{"compound": "Sn2Si5C", "space_group": "I-4", "method": "PBEsol", "bulk modulus B [GPa]": 93}
{"compound": "MgGa2", "space_group": "Fd-3m, No. 227", "system": "neutral vacant magnesium site (Va_Mg), 48-atom cell, Ga-rich growth conditions", "method": "PET-OMat-S (machine-learned potential)", "E_form [eV]": 0.5}
{"compound": "RhPt3Al4", "space_group": "R3, No. 146", "system": "neutral rhodium-on-platinum antisite (Rh_Pt), 32-atom host supercell, chemical potentials taken from the elemental phases", "method": "MS-B86bl", "remark": "doubtful: it includes the strain energy of another functional's geometry", "E_form [eV]": 0.3}
{"compound": "beta-aluminum titanate", "system": "substitutional zirconium impurity at the titanium site (Zr_Ti), substitution level 1/6", "method": "DD-RSH-CAM", "calculated largest gap near E_F [eV]": 6.743, "calculated electronic gap between occupied and empty levels [eV]": 6.743}
{"compound": "La2AgCu", "space_group": "Pmc21, No. 26", "method": "HSE06", "remark": "doubtful: it includes the strain energy of another functional's geometry", "ΔH_f [eV/atom]": -0.2}
{"compound": "Ta2MoPd", "space_group": "P4/mmm, No. 123", "system": "substitutional vanadium impurity at the molybdenum site, substitution level 1/8", "method": "r²SCAN+rVV10", "electronic DOS in a window of about ±0.4 eV centered on the Fermi energy [states/eV per atom]": 0.791}
{"compound": "AuAg2Sn (100)", "space_group": "I-4m2, No. 119", "system": "thickness t = 4.3 Å", "method": "r²SCAN", "average nearest-neighbor distance ⟨d_NN⟩ [Å]": 2.840, "distance between the top and bottom atomic planes of the slab [Å]": 2.419, "min. internuclear distance [Å]": 2.819}
{"compound": "HfCu2 (11-20)", "space_group": "P6/mmm, No. 191", "system": "thickness t = 10.6 Å", "method": "r²SCAN", "electronic DOS in a window of about ±0.2 eV centered on the Fermi energy [states/eV per atom]": 0.715}
{"compound": "InAsF6", "space_group": "R-3, No. 148", "method": "MACE-MPA-0 (machine-learned potential)", "remark": "doubtful", "atomic volume [Å3/atom]": 17}
{"compound": "LaCoN3 (100)", "space_group": "P-1, No. 2", "system": "thickness t = 16.2 Å", "method": "SevenNet-0 (machine-learned potential)", "surface energy per unit area [J/m²]": 0.4}
{"compound": "Ba2SeTe (010)", "space_group": "Pmmn, No. 59", "system": "thickness t = 10.2 Å", "method": "HSE06", "average nearest-neighbor distance ⟨d_NN⟩ [Å]": 3.350, "distance between the top and bottom atomic planes of the slab [Å]": 7.032, "min. internuclear distance [Å]": 3.281}
{"compound": "KAsSeO6", "space_group": "P312, No. 149", "method": "PBEsol", "remark": "without LO-TO splitting", "ω_max(Γ) [1/cm]": 720}